Computed values

| compound | system | theory | remark | result |
|---|---|---|---|---|
| gaseous Bi(NH2)2 | name: diamidobismuth | ωB97X-D3(BJ) | - | zero-point energy 1.357 eV; lowest normal-mode frequency (harmonic) 107 cm^-1; highest harmonic vibrational frequency 3637 cm^-1 |
| gaseous AgCl(CO)⁺ | doublet, cation of: carbonylchlorosilver | ωB97X-D3(BJ) | - | zero-point energy 0.212 eV; lowest normal-mode frequency (harmonic) 37 cm^-1; highest harmonic vibrational frequency 2349 cm^-1 |
| gaseous HfCpMe3 | name: (cyclopentadienyl)trimethylhafnium | ωB97X-D3(BJ) | - | zero-point energy 5.104 eV |
| gaseous MoOCl(OiPr)⁻ | doublet, anion of: chloro(isopropoxo)oxomolybdenum | ωB97X-D3(BJ) | - | zero-point energy 2.766 eV |
| gaseous Sn(iPr)(NMe2)2⁺ | singlet, cation of: bis(dimethylamido)(isopropyl)tin | ωB97X-D3(BJ) | - | zero-point energy 7.083 eV |
| gaseous CrCl4⁺ | doublet, cation of: chromium tetrachloride | ωB97X-D3(BJ) | - | zero-point energy 0.182 eV; lowest normal-mode frequency (harmonic) 115 cm^-1; highest harmonic vibrational frequency 598 cm^-1 |
| gaseous InMe2(NMe2) | name: (dimethylamido)dimethylindium | ωB97X-D3(BJ) | - | zero-point energy 4.164 eV |
| gaseous GaMe3(NH3)⁻ | doublet, in loosely held pieces, anion of: amminetrimethylgallium | ωB97X-D3(BJ) | the ion is at best metastable | zero-point energy 3.835 eV |
| gaseous ZrCl3(OtBu)⁻ | doublet, anion of: (tert-butoxo)trichlorozirconium | ωB97X-D3(BJ) | - | zero-point energy 3.503 eV |
| gaseous SnCl(OH)3⁻ | doublet, anion of: chlorotrihydroxotin | ωB97X-D3(BJ) | - | zero-point energy 1.102 eV; lowest normal-mode frequency (harmonic) 84 cm^-1; highest harmonic vibrational frequency 3879 cm^-1 |
| gaseous SiCl2(CO)⁻ | doublet, anion of: carbonyldichlorosilicon | ωB97X-D3(BJ) | - | zero-point energy 0.252 eV; lowest normal-mode frequency (harmonic) 26 cm^-1; highest harmonic vibrational frequency 1863 cm^-1 |
| gaseous LuCl2⁺ | singlet, cation of: lutetium dichloride | ωB97X-D3(BJ) | - | zero-point energy 0.057 eV |
| gaseous TiCp(NH2)⁻ | doublet, anion of: amido(cyclopentadienyl)titanium | ωB97X-D3(BJ) | a ground state's spin is unsure; more diffuse functions might bind the anion more; the ion is at best metastable | zero-point energy 2.916 eV |
| gaseous Ag(OH)⁺ | doublet, cation of: hydroxosilver | ωB97X-D3(BJ) | - | zero-point energy 0.271 eV |
| gaseous WCp(CO)⁻ | singlet, anion of: carbonyl(cyclopentadienyl)tungsten | ωB97X-D3(BJ) | a ground state's spin is unsure; the ion may have a lower form | zero-point energy 2.483 eV |
| gaseous OsOCl4⁺ | doublet, cation of: tetrachlorooxoosmium | ωB97X-D3(BJ) | - | zero-point energy 0.254 eV; lowest normal-mode frequency (harmonic) 40 cm^-1; highest harmonic vibrational frequency 1143 cm^-1 |
| gaseous BCl2(OSiMe3)⁺ | doublet, cation of: dichloro(trimethylsiloxy)borane | ωB97X-D3(BJ) | - | zero-point energy 3.280 eV |
| gaseous Ir(cod)⁻ | triplet, anion of: (1,5-cyclooctadiene)iridium | ωB97X-D3(BJ) | - | zero-point energy 4.928 eV |
| gaseous Si(OMe)3(OiPr) | name: isopropoxytrimethoxysilane | ωB97X-D3(BJ) | - | zero-point energy 6.250 eV |
| gaseous IrH2F2⁺ | triplet, rearranged, cation of: difluorodihydridoiridium | ωB97X-D3(BJ) | - | zero-point energy 0.578 eV; lowest normal-mode frequency (harmonic) 123 cm^-1; highest harmonic vibrational frequency 3844 cm^-1 |
| gaseous GaCl(OiPr)⁺ | singlet, cation of: chloro(isopropoxo)gallium | ωB97X-D3(BJ) | the ion is at best metastable | zero-point energy 2.715 eV |
| gaseous Bi(NMe2)3⁻ | doublet, anion of: tris(dimethylamido)bismuth | ωB97X-D3(BJ) | - | zero-point energy 6.552 eV |
| gaseous IrF⁺ | quartet, cation of: iridium monofluoride | ωB97X-D3(BJ) | - | zero-point energy 0.043 eV; harmonic vibrational frequency 701 cm^-1 |
| gaseous MoCp(allyl)⁻ | doublet, anion of: (allyl)(cyclopentadienyl)molybdenum | ωB97X-D3(BJ) | a ground state's spin is unsure | zero-point energy 4.115 eV |